Calculated properties

CoGa4 (space group R-3m, #166) by DFT-r2SCAN => density ρ 6.78 g/cc, energy above the lowest-energy combination of other phases 82 meV atom⁻¹, atomization energy per atom 3.28 eV/atom, density of states at the Fermi energy 0.34 per eV per atom
TcCo (space group P4/mmm) by DFT-r2SCAN => E_form 0.16 eV/atom
Na4Ge2Te5 (space group P-1, #2) by DFT-r2SCAN => E_form -0.72 eV/atom
soluble anhydrite (calcium sulfate) (space group P6222, #180) by HISS => band gap calculated with HISS 8.60 eV, computed excess of the smallest direct bandgap over the fundamental bandgap at the HISS level 0.00 eV
Y6In3O2 (space group I4/mmm) by DFT-r2SCAN => ρ(300 K) for 8 nm × 8 nm wire (r2SCAN, SOC-corrected where applicable) 73.8 μΩ-cm, r2SCAN Drude scattering time τ of electrons at 300 K, including any SOC correction 17.7 fs, phonon-limited resistivity at 77 K from the Ziman formula (r2SCAN, including any spin-orbit correction) 13.29 μΩ-cm, r²SCAN intraband plasma frequency with spin-orbit coupling correction, if any 1.92 eV, relative increase in electron-phonon resistivity with temperature at 300 K in r²SCAN (spin-orbit correction included, if any) 0.361 % per K, resistivity along the most resistive direction divided by that along the least resistive (r²SCAN, any spin-orbit correction included) 10.65
K2Ba2O3 (space group C2/m, #12) by DD-r²SCANH with spin-orbit coupling => DD-r2SCANH minimum direct gap minus fundamental gap 0.40 eV
sodium orthoplumbate (Na4PbO4) (space group P-1, #2), (101) slab by DFT-r2SCAN => ionization energy 4.75 eV
Mg4Ti3O10 (space group Pbca, #61) by Boltzmann equation in r²SCAN => fraction of the phonon thermal conductivity carried by interband tunneling at 300 K (r2SCAN BTE) 48.06 %, mean relative phonon linewidth at 300 K (r2SCAN) 4.0 %
Pd4Cu5Al (space group P-1) by DFT-r2SCAN => magnetization M 0.00 μ_B/atom
Sr4Ti5Si4O22 (space group C2/m, #12), (001) slab by DFT-r2SCAN => surface energy 1.18 J m⁻²
Cd(C5H3O2N2)(N3) (space group P21/c) by r²SCAN+D4 => density ρ 2.46 g/cc, energy above the lowest-energy combination of other phases 283 meV atom⁻¹
MgFeCrO4 (space group Imma, #74), temperature: 300, mass of: Mg, mass: 137.3 by Boltzmann equation in r²SCAN+U, with Mg's mass set to 137.3 => mean phonon Γ/ω at 300 K (r2SCAN+U BTE, atomic mass of one species altered) 1.00 %, κC/(κP + κC) at T = 300 K (phonon BTE, r2SCAN+U, mass substitution on one element) 1.45 %, 4ph share of the total scattering rate of heat-carrying phonons at 300 K (r2SCAN+U phonon BTE, mass substitution on one element) 2.6 %, phonon mean free path at 50% cumulative lattice thermal conductivity at 300 K (BTE, r2SCAN+U, one element's mass changed) 156.9 nm
TiSn2O6 (space group P42/mnm, #136) by DFT-HSE06 => computed bandgap energy 3.56 eV
Ti4NbIn3 (space group I4/mmm, #139), wavelength: 633, thickness: 10 by DFT-r2SCAN => b* value 6, CIELAB chroma 6, fraction of incident solar radiation absorbed by a flat surface 43 %, visible light transmission (VLT) at 10 nm film thickness 19 %, width of the photon-energy range with indefinite permittivity 0.00 eV, difference in reflectivity between polarization directions at a wavelength of 633 nm 2 points
AgMg2InTe4 (space group I-42m, #121) by phonons at Γ and the response to a field (r²SCAN+rVV10) => AMSET input static dielectric constant ε0 8.9, effective polar phonon frequency in energy units 25 meV
BaMg2Sb2 (space group P-3m1, #164) by G0W0 with the Wannier-Mott model (from r²SCAN) => energy of the lowest-lying direct excitonic state at the G₀W₀+BSE level 2.38 eV